Calculated properties

At the PBE0@PBE level, Mg2CdZn3Se6 (P3m1) (+1% biaxial strain in the (11-20) plane, other dimensions held) shows a theoretical energy gap of 2.69 eV.
At the DFT-PBEsol level, CaCu5-type LaCo5 (under biaxial strain of +1.6% in the (11-20) plane, other dimensions fixed) shows a magnetic moment of 1.14 μB/atom. In experiments on unstrained LaCo5 (P6/mmm), the saturation moment per atom is 1.22 μB.
At the PW91 level, wurtzite GaSb ([11-20] axis strained uniaxially by -1.5%) (remark: doubtful: differences from other cells or methods may come from unequal k-meshes, smearings or other settings) shows a lowest zone-center optical phonon frequency (negative if imaginary) of 38.58 cm-1.
According to MACE-MPA-0 (machine-learned potential), Pb2AlTaO6 (P4/mmm) has a lowest zone-center optical phonon frequency (negative if imaginary) of -44.08 cm-1.
At the DFT (LDA) level, Zr7NiSi8 (Pm) (on the lattice of Ti7NiSi8) shows a theoretical energy gap of 0.00 eV.
At the PBE0@PBE level, ZrSi2O6 (C222) (keeping the GeSi2O6 lattice) shows a theoretical direct band gap of 7.264 eV.
At the rVV10 level, GeBiSbTe4 (R-3m) shows a theoretical energy gap of 0.39 eV. When it is measured, the band gap is 0.2 eV (trigonal).
According to HSE06@PBE, ordered Hg0.25Zn0.75S (P-4m2) (biaxial ε∥ = -1.2%, (001) plane) has a theoretical energy gap of 2.26 eV.
According to EAM (force field), CoAu2Ag (C2/m) (+0.8% uniaxial strain along [100]) has a volume of 15.5 Å³ per atom.
At the DFT-PBE level, Li3AuO (Pm-3m) shows a Voigt-Reuss-Hill Poisson ratio ν_VRH of 0.238, a polycrystalline longitudinal sound velocity of 3.921 km s⁻¹, a transverse elastic wave velocity in the polycrystal of 2.300 km s⁻¹ and a Debye temperature from elastic constants of 327.3 K.
At the PET-MAD-S 1.6 (machine-learned potential) level, HfZrTiGeO8 (I-4) (+1.5% uniaxial strain along [001]) shows a strain energy per atom of 2.083 meV/atom and a uniaxial normal stress (compression negative) of 4.046 GPa.
At the r²SCAN+rVV10 level, MoVS2Se2 (P3m1) (biaxial ε∥ = +2.4%, (0001) plane) shows a maximum local spin moment of 1.076 μ_B.